tetragonal ordered Ta0.5Nb0.5Ru (110) surface (space group P4/mmm), thickness t = 8.6 Å / LDA (remark: doubtful: it includes the strain energy of another functional's geometry) / surface energy σ 2.94 J/m^2
rhombohedral ordered Sn0.8Ge0.2Se0.2Te0.8 (11-20) surface (space group R3m), thickness t = 8.7 Å / AM05 (remark: doubtful: it includes the strain energy of another functional's geometry) / surface energy σ 0.26 J/m^2
B1 InN (110) surface, thickness t = 9.9 Å / PBE+D3 (remark: doubtful: it includes the strain energy of another functional's geometry) / surface energy σ 1.82 J/m^2
CdHgZnTe3 (space group P3m1), (11-20) surface, 9.0 Å film / MACE-MPA-0 (machine-learned potential) / surface energy σ 0.12 J/m^2
monoclinic BiNbO4 (010) surface (space group P2/c), thickness t = 5.7 Å / GGA-PBE / surface energy σ 0.31 J/m^2
CaMgO4 (space group P21/c), (001) surface, 10.3 Å film / LDA (remark: doubtful: it includes the strain energy of another functional's geometry) / surface energy σ 0.85 J/m^2
B2 HfCo (110) surface (space group Pm-3m), thickness t = 13.2 Å / GGA-PBEsol (remark: not the ground state) / surface energy σ 1.87 J/m^2
rock-salt TiC (001) surface, thickness t = 10.7 Å / r²SCAN / surface energy σ 1.79 J/m^2; vs experiment: TiC (Fm-3m): mean surface energy = 1.19 J/m² (face)
K2PtC2 (space group P-3m1), (11-20) surface, 5.1 Å film / r²SCAN / surface energy σ 0.34 J/m^2
orthorhombic Ga2AsCl (100) surface (space group Pmn21), thickness t = 7.9 Å / GGA-PBEsol (remark: doubtful: the cells may differ in a second way, such as a distortion that only some of them made, so their differences needn't come from the stated change) / surface energy σ 0.21 J/m^2
PdSeS (space group P21/c), (001) surface, 11.4 Å film / PET-OMAD-S (machine-learned potential) / surface energy σ 0.73 J/m^2
Si-II (001) surface, thickness t = 4.0 Å / LDA / surface energy σ 1.06 J/m^2; vs experiment: Si (Fd-3m): surface energy = 1.24 J/m²
orthorhombic MgGeN2 (space group Pna21), (100) surface, 5.5 Å film / r2SCAN+D3(BJ)-ATM / surface energy σ 1.88 J/m^2
trigonal Te (space group P3221), (0001) surface, 15.9 Å film / r²SCAN (remark: doubtful: it includes the strain energy of another functional's geometry) / surface energy σ 0.45 J/m^2
HfNbO4 (space group P21/c), (001) surface, 8.0 Å film / LDA (remark: doubtful: it includes the strain energy of another functional's geometry) / surface energy σ 1.66 J/m^2
orthorhombic Sr2PdO3 (001) surface (space group Immm), thickness t = 6.4 Å / MACE-MPA-0 (machine-learned potential) / surface energy σ 0.65 J/m^2
Hg6SeTe5 (space group Cm), (010) surface, 6.8 Å film / LDA (remark: doubtful: it includes the strain energy of another functional's geometry) / surface energy σ 0.28 J/m^2
tetragonal Zr3Ga2 (100) surface (space group P4/mbm), thickness t = 10.9 Å / LDA (remark: doubtful: it includes the strain energy of another functional's geometry) / surface energy σ 2.32 J/m^2
Li2AlGa2As (space group P3m1), (11-20) surface, 8.5 Å film / SevenNet-l3i5 (machine-learned potential) / surface energy σ 0.49 J/m^2
orthorhombic TiGeSi (010) surface (space group Fdd2), thickness t = 6.4 Å / LDA / surface energy σ 2.06 J/m^2
rock-salt KF (001) surface, thickness t = 13.6 Å / GGA-PBEsol / surface energy σ 0.26 J/m^2
IrCo6 (space group R-3), (10-11) surface, 4.2 Å film / GGA-PBEsol / surface energy σ 2.91 J/m^2
Al2SeS (space group Pmn21), (100) surface, 7.5 Å film / GGA-PBE / surface energy σ 0.55 J/m^2
C49 TiSi2 (001) surface (space group Cmcm), thickness t = 8.8 Å / GGA-PBE (remark: doubtful: it includes the strain energy of another functional's geometry) / surface energy σ 1.56 J/m^2